compound	symmetry	case	functional	remark	result
interstitial O in a stack of amorphous Al2O3 between Ru(0001) electrodes	-	1.4 Å from the electrode's outer plane at interface 2, 10.5×10¹³ per cm²	LAK	one site in one model; not checked against measurements	formation energy at the Fermi energy of the electrode, using the O2 molecule as the chemical potential reference -3.13 eV
transfer of one O atom from adsorbed CH3NC(CH3)(O)NCH3 to the Ru(0001) surface to leave adsorbed Me-amd	-	Me-amd: N,N'-dimethylacetamidinate	rev-vdW-DF2	this method missed its lab check	forward activation barrier from the adsorbed reactant 0.40 eV
F atom adsorbed on bare Cu2O(111)	-	coverage 0.81 per nm²	rev-vdW-DF2//r²SCAN+rVV10	not checked against measurements; the gap nearly closes, so it's sensitive to the cell and method; distant slab atoms move, so it may depend on the cell's size; the surface is metastable, as it has a lower form	adsorption energy E_ads (negative = exothermic) -4.06 eV; adsorption energy referenced to half a gas-phase F2 molecule -2.88 eV
amorphous InGaZnO4 (a-InGaZnO4)	-	O atom (bonded to 3 In; to 2 In and 1 Zn without the defect; 2.23 Å from the defect) at an O vacancy holding one H (charge +1; as H on metal; the missing O was bonded to 3 In; nearest metals In at 2.0 Å, In at 2.1 Å, In at 2.3 Å, Zn at 3.1 Å and In at 3.1 Å)	HSE06 on r²SCAN geometries	such values missed their lab check; a learned potential made the glass	oxygen-17 quadrupolar coupling C_Q 5.64 MHz
amorphous In-Ga-Zn oxide (In:Ga:Zn = 5:1:6)	-	In atom (neighbours O at 2.01, 2.04, 2.12 and 2.31 Å; nearest metal Zn at 3.07 Å; 2.22 Å from the defect) at an O vacancy (charge +2; the missing O was bonded to 2 In and 1 Ga; nearest metals In at 2.2 Å, Ga at 2.5 Å, Zn at 3.2 Å, Zn at 3.3 Å and In at 3.3 Å)	r2SCAN meta-GGA	not checked against measurements; a learned potential made the glass; includes a lasting rearrangement of the glass; without the cell's charged background, about 0.2 eV higher per unit of positive charge; with the core hole its sign may differ	ΔE_B(In 1s, initial state) with respect to the pristine-film In average 0.70 eV; initial-state In 1s core-level binding energy shift relative to the same atom in the defect-free structure 0.72 eV
amorphous In-Zn oxide (In:Zn = 1:3)	-	In atom (bonded to 5 O; to 6 O without the defect; 2.62 Å from the defect) at an O vacancy holding two H (charge +2; as one H on metal and a hydroxyl; the missing O was bonded to 2 In and 2 Zn; nearest metals Zn at 1.8 Å, Zn at 2.3 Å, In at 2.5 Å, In at 2.6 Å and Zn at 2.8 Å)	HSE06 on r²SCAN geometries	such values missed their lab check, which had only other elements; a learned potential made the glass	¹¹⁵In nuclear quadrupole coupling constant (C_Q) 369 MHz
Cu substituting for Ta in amorphous Ni50Ta50	-	mean over sites	r2SCAN meta-GGA	not checked against measurements; a learned potential made the glass; only 2 sites gave a value	site-substitution energy against elemental bulk Cu and Ta 0.15 eV
bare TiN(100)	-	F atom (bonded to Ti of the surface) of adsorbed atomic F, coverage 0.86 per nm²	PBEsol ΔSCF on r²SCAN+rVV10 geometries	not checked against measurements	F 1s XPS chemical shift referenced to F bonded to H in the free HF molecule after addition of the adsorbate-free surface's work function -7.44 eV
zinc-blende BP	F-43m	Si on B's site, charge +1, no free-carrier scattering, 1e20 defects/cm³	PBEsol (partly with r²SCAN force constants) + T-matrix and Boltzmann transport	the same calculation in r2SCAN missed its lab check on dopants that give free carriers	lattice thermal conductivity reduction at 300 K 43 %; defect-induced thermal resistivity at 300 K 1.5 m K/kW
amorphous phase of In-Ga-Zn-O with 3:1:2 cation stoichiometry	-	Ga atom (bonded to 4 O; 3.28 Å from the defect) at interstitial H (charge -1; as H on metal; nearest metals Zn at 1.7 Å, In at 1.9 Å, In at 2.8 Å, Zn at 3.0 Å and Zn at 3.2 Å)	HSE06 on r²SCAN geometries	such values missed their lab check; a learned potential made the glass; usually not the lowest form at this charge; includes a lasting rearrangement of the glass	nuclear quadrupole coupling constant C_Q of ⁷¹Ga -7.9 MHz
N,N'-dimethyl-2,4-pentanediimine (enamine) adsorbed on hydroxylated α-Al2O3(0001), with 15.3 bridging OH per nm²	-	coverage 0.73 per nm², intact	r²SCAN+rVV10	-	distortion energy of the surface on adsorption 0.11 eV; energy cost of distorting the adsorbate from its free geometry to its adsorbed geometry 0.03 eV; adsorbate-surface interaction energy E_int at the adsorbed geometry -1.21 eV; nonlocal vdW term of the adsorption energy -0.56 eV
amorphous In-Zn-O with In:Zn = 2:1	-	In atom (bonded to 5 O at 2.12 to 2.15 Å), defect-free, quenched sample 2	LAK on r²SCAN geometries	such values missed their lab check, which had only other elements; a learned potential made the glass	¹¹⁵In nuclear quadrupole coupling constant (C_Q) -114 MHz
gas-phase formation of In(SiCl3)(CH3)2 and CH4 from In(CH3)3 and SiHCl3 by silylation	-	-	transition-state theory with Eckart tunneling on PW6B95-D3(BJ)//ωB97X-D3(BJ)	not checked against measurements	decadic logarithm of the reaction rate constant in cm³ per molecule per second at 100 °C in the high-pressure limit -31.5; decadic logarithm of the reaction rate constant in cm³ per molecule per second at 200 °C in the high-pressure limit -28.2; decadic logarithm of the reaction rate constant in cm³ per molecule per second at 300 °C in the high-pressure limit -25.9; decadic logarithm of the reaction rate constant in cm³ per molecule per second at 400 °C in the high-pressure limit -24.2
dicobalt hexacarbonyl tert-butylacetylene adsorbed on Si(100)-(2×1), with one OH and one H on each dimer, and every OH on the same side of the row	-	coverage 0.42 per nm², intact	rev-vdW-DF2//r²SCAN+rVV10	not checked against measurements	adsorption energy E_ads (negative = exothermic) -0.70 eV
SiO2 (amorphous, 4.1 surface OH per nm²)	-	surface Si atom (bonded to 3 O, and to O of the adsorbate; 3.4 Å below the adsorbate-free surface's top heavy atom) beside adsorbed atomic O, coverage 0.69 per nm²	r²SCAN ΔSCF on r²SCAN+rVV10 geometries	its lab check passed, but had no case like this; one small patch, and a learned potential made the glass; the surface is metastable, as it has a lower form; a bond of the surface opens	Si 2p3/2 core-electron binding energy (CEBE) from the adsorbate-free substrate's vacuum level on a scale anchored to one measured line 108.97 eV; Si 2p3/2 chemical shift referenced to the substrate's own Si 2p3/2 line 0.11 eV; initial-state Si 2p3/2 chemical shift referenced to the substrate signal 0.07 eV; relaxation contribution to the Si 2p3/2 chemical shift with respect to the substrate peak 0.04 eV
W (110), bare	-	reaction Ru(tmm)(CO)3 → Ru(tmm)(CO)2* + CO* (Ru(tmm)(CO)3 = tricarbonyl(trimethylenemethane)ruthenium) at a full inhibitor layer of trimethoxy(propyl)silane (bound by Si(nPr)(OMe)3 → SiC5H13O2* + CH2O* + ½ H2; 2.0 per nm²), 1.48 nm² cell, gas at 10 Pa	transition-state theory on optB88-vdW//r²SCAN+rVV10	not checked against measurements; a spectator ligand has slipped on or left its metal; from a constrained structure, not a true saddle; other bonds change too; the inhibitors move aside, over an unknown barrier; the product can fall back, so it assumes a further step that takes 1 s; the top may be a constrained point on the way into the layer; with estimated vibrations	common logarithm of the net per-site reaction rate in s⁻¹ at 150 °C, competition from other reactions ignored -19.1; common logarithm of the net per-site reaction rate in s⁻¹ at 250 °C, competition from other reactions ignored -16.2; common logarithm of the net per-site reaction rate in s⁻¹ at 350 °C, competition from other reactions ignored -15.7